## CaGeSe2 (R-3m)
r2SCAN+rVV10 results
electrons' least distance to the next band, among the states near their edge: 0.53 eV
electron mass in the lightest direction: 0.20 mₑ
electron mass in the heaviest direction: 1.41 mₑ
distance from the electrons' edge to the other spin's: 0.00 eV
electrons' distance to the next band at their edge: 0.60 eV
holes' least distance to the next band, among the states near their edge: 1.01 eV